| Formula | Symmetry | Method | Remark | Areal ballistic conductance for transport normal to the (001) plane [×10¹⁵ S/m²] | Areal ballistic conductance for transport normal to the (100) plane [×10¹⁵ S/m²] | Areal ballistic conductance for transport normal to the (010) plane [×10¹⁵ S/m²] | Areal ballistic conductance for transport normal to the (110) plane [×10¹⁵ S/m²] | Areal ballistic conductance for transport normal to the (101) plane [×10¹⁵ S/m²] | Areal ballistic conductance for transport normal to the (011) plane [×10¹⁵ S/m²] |
|---|---|---|---|---|---|---|---|---|---|
| Sc3OsC4 | Immm | HSE | not checked against measurements; the lattice has imaginary phonons at 295 K in one or more functionals | 0.119 | 0.298 | 0.631 | 0.438 | 0.290 | 0.595 |